ZrSe$_5$ (space group No. 63) by rev-vdW-DF2 -> density 5.13 g/cm³, energy above competing phases 20 meV/atom, states at Fermi level 0.01 per eV per atom
Mg$_4$Cu$_3$Si$_2$ (space group No. 149) by r2SCAN meta-GGA -> density 4.07 g/cm³, energy above competing phases 151 meV/atom, cohesive energy 3.18 eV/atom, states at Fermi level 0.30 per eV per atom